fully quasi-harmonic phonons in HSE06 (with r2SCAN's k-mesh correction) predicts that CuNbO3 (space group R3c, #161) has a full-QHA orientation-averaged linear expansion coefficient αL at 300 K with the HSE06 hybrid functional of 2.6 10⁻⁶/K.
fully quasi-harmonic phonons in HSE06 (with r2SCAN's k-mesh correction) gives coesite (SiO2) a full-QHA orientation-averaged linear expansion coefficient αL at 300 K with the HSE06 hybrid functional of 0.1 10⁻⁶/K. Experimentally, SiO2 (amorphous) has a linear thermal expansion coefficient of 0.5 10⁻⁶/K (300 K).